DFT results

| crystal | space group | case | theory | result | measured |
|---|---|---|---|---|---|
| Pb4Zr3TiO12 | Pm | - | HSEsol | average volume per atom 13.8 Å^3/atom | - |
| KBaBiNbO6(111) surface | F-43m, cubic | - | r²SCAN | E_surf 0.46 J m-2 | - |
| Au2Be | Pnnm, orthorhombic | - | r²SCAN | formation energy from the elements -0.03 eV/atom | - |
| Si2CS2 | I-4m2, tetragonal | temperature: 300 | r²SCAN+rVV10 | r2SCAN BTE lattice thermal conductivity along c at 300 K 4.01 W/(m K) | - |
| Mn2BPN4 | I-4, tetragonal | temperature: 300 | Boltzmann equation in r²SCAN | average frequency-normalised phonon linewidth at 300 K (Boltzmann transport, r2SCAN) 0.66 %; fractional contribution of intermode tunnelling to κ_ph at T = 300 K from the phonon Boltzmann equation in r2SCAN 0.33 % | - |
| Ir3Ge2Te | Pnma, orthorhombic | - | r²SCAN+rVV10 | average volume per atom 16.8 Å^3/atom | - |
| ZrNbN2(10-14) surface | R-3m, rhombohedral | - | r²SCAN | E_surf 1.38 J m-2 | - |
| Tl2TiTa2WO11(10-1) surface | C2/c, monoclinic | - | r²SCAN | IP 5.90 eV | - |
| Ru2B(0001) surface | P63/mmc, hexagonal | - | r²SCAN | vacuum work function 4.25 eV | - |
| Be4WO7 | F-43m, cubic | - | r²SCAN | modulus of rigidity (G) 119 GPa; modulus of elasticity in tension 300 GPa | - |
| TcOs2Al3Ge2 | P4/mmm | (110) surface | r²SCAN | E_surf 1.92 J m-2 | - |
| Zn7(CN2)6(OH)F | Cm, monoclinic | - | r²SCAN | high-frequency dielectric constant ε_∞ (r2SCAN) 3.31 | - |
| BeSiO3 | Ibam, orthorhombic | temperature: 300, grain: 20 | Boltzmann equation in the hybrid HSE06 | orientationally averaged κ_ph at T = 300 K from the BTE with HSE06 force constants 31.09 W/(m K); HSE06 Boltzmann-transport lattice thermal conductivity κ_l along the poorest-conducting direction at 300 K 25.69 W/(m K); ratio of maximum to minimum directional lattice thermal conductivity at 300 K from the Boltzmann transport equation with HSE06 1.45; mean relative phonon linewidth at 300 K (BTE, HSE06) 0.83 %; wave-like tunneling fraction of κ_L at 300 K from the Boltzmann transport equation with HSE06 1.59 %; isotropically averaged κ_ph for 20 nm grains at 300 K at the HSE06 level 8.8 W/(m K) | - |
| MgSnAsP | Cc, monoclinic | - | r²SCAN | average volume per atom 26.3 Å^3/atom | - |
| BaAu2SiTe4 | I222, orthorhombic | - | r²SCAN+rVV10 | formation energy from the elements -0.58 eV/atom | - |
| V2O5 | P4/n | - | HSE06 | calculated bandgap 2.40 eV | V2O5 (Pmmn): band gap 2.23 eV |
| boron arsenide (BAs) | P63mc, hexagonal | (11-20) surface | r²SCAN | E_surf 1.46 J m-2 | - |
| KCaCrO4F | Pna21, orthorhombic | - | r²SCAN | calculated bandgap 3.33 eV | - |
| pyrite-type rhodium ditelluride | - | - | optB88-vdW | magnetization M 0.00 Bohr magnetons per atom | - |
| Ge6As2P6Se3 | P31m | carriers: electrons | HSE06 with spin-orbit coupling where it matters, at 300 K | conduction-band DOS effective mass from HSE06 1.58 mₑ | - |
| LaLu3Ti4O14 | R32, rhombohedral | - | PBEsol | K_0 145 GPa | - |
| NaScTi2O6 | R-3 | - | r²SCAN | formation energy from the elements -3.23 eV/atom | - |
| Pr4BiPdSe3 | Amm2 | - | r²SCAN+rVV10 | principal plasma energy ratio ħω_p,mid/ħω_p,max 0.98; fraction of incident solar radiation absorbed by a flat surface 55 %; visible light transmittance of a film 10 nm thick 47 %; plasmonic quality factor −ε_1/ε_2 at 633 nm 0.00; 633 nm reflectivity 33 %; difference in %R between polarizations (λ = 633 nm) 12 points | - |
| SrSnN2 | R-3m, rhombohedral | - | r²SCAN+rVV10 | formation energy from the elements -0.51 eV/atom | - |